monoclinic ordered Ba1.75Sr1.25WN4 in No. 4 by r2SCAN => E_f -1.2 eV/atom
monoclinic C2H10N2O12S4Zn3 in No. 15 by r2SCAN+rVV10 => E_f -1.0 eV/atom
TiGeTe4 in Cmc21 by r2SCAN+rVV10 => E_f -0.4 eV/atom
FeRh6Pt in P4/mmm by r2SCAN => E_f -0.1 eV/atom
hexagonal CeMg2Cu9 in No. 194 by r2SCAN => E_f -0.1 eV/atom
tetragonal La2Co4InGe3 in No. 115 by r2SCAN => E_f -0.4 eV/atom
triclinic SrCa7Mn6Ti2O23 in No. 1 by r2SCAN+U => E_f -2.8 eV/atom
tetragonal LaCoAl5 in No. 123 by r2SCAN => E_f -0.3 eV/atom
Li2TaSbO6 in R3 by r2SCAN => E_f -2.4 eV/atom
hexagonal Mg2PdAl in No. 194 by r2SCAN => E_f -0.5 eV/atom
monoclinic K3YBi2S6 in No. 12 by r2SCAN+rVV10 => E_f -1.4 eV/atom
orthorhombic IrPt5 in No. 65 by r2SCAN => E_f 0.1 eV/atom